First-principles data

Task: estimate the LAK ΔSCF on r2SCAN geometries result for a hydroxyl's O at interstitial H (charge -1; with two electrons trapped on metals) in amorphous In-Ga-Zn oxide (In:Ga:Zn = 3:1:2) (remark: a learned potential made the glass; without the cell's charged background, about 0.2 eV higher per unit of positive charge; most sites may ionize in a larger cell; some sites aren't minima in HSE06; some sites include a lasting rearrangement of the glass; most sites are probably less stable than at charge +1).
Answer: ΔBE(O 1s) vs. the defect-free film's O mean, avg. of the 3 sites bonded to 1 In + 2 Zn 1.04 eV

Task: estimate the LAK ΔSCF on r2SCAN geometries result for an O atom (of a hydroxyl; neighbours Zn at 2.07 Å (which has 4 O), In at 2.13 Å (6 O), In at 2.19 Å (5 O); H at 0.998 Å; 1.0 Å from the defect) at interstitial H (charge +1; as a hydroxyl; nearest metals Zn at 2.4 Å, Zn at 2.4 Å, In at 2.5 Å, In at 2.6 Å and Ga at 2.7 Å) in amorphous In-Ga-Zn oxide (In:Ga:Zn = 2:1:2) (remark: a learned potential made the glass; without the cell's charged background, about 0.2 eV higher per unit of positive charge).
Answer: O 1s XPS binding energy shift vs. the mean over O atoms in the defect-free film 1.76 eV